DFT results

When rhombohedral YNaK$_2$Cl$_6$ [R$\bar{3}$] ((0001) biaxial strain, ε$_∥$ = +3%, ε$_⊥$ = 0) is calculated with PBEsol, the median energy of optical transitions is 9.127 eV, the E(ε) − E(0) is 4.846 meV atom⁻¹ and the average of the two in-plane principal stresses (tension taken as positive) is 1.268 GPa.
When orthorhombic GaScRbF$_7$ [Amm2] is calculated with r2SCAN, the median energy of optical transitions is 13.86 eV.
We ran r2SCAN on stannite CZGeS (+3% axial strain along [001] at fixed cross-section) and found that its median energy of optical transitions is 4.871 eV, its E(ε) − E(0) is 5.233 meV atom⁻¹ and its uniaxial stress σ (positive in tension) is 3.237 GPa.
We ran PBE0 on monoclinic Cd$_2$Zn$_2$S$_2$SeTe [C2] and found that its median energy of optical transitions is 6.926 eV.
When hexagonal KAs$_4$N$_3$O$_6$ [P6/mmm] is calculated with r2SCAN+rVV10, the median energy of optical transitions is 7.657 eV.
When alpha-trilithium nitride is calculated with mTASK, the median energy of optical transitions is 4.896 eV.
We ran HSE06+BSE on MgZnC [P4222] and found that its median energy of optical transitions is 4.420 eV.
When orthorhombic PbGe$_2$SSe$_2$ [Imm2] (under 4 GPa) is calculated with r2SCAN, the median energy of optical transitions is 2.385 eV.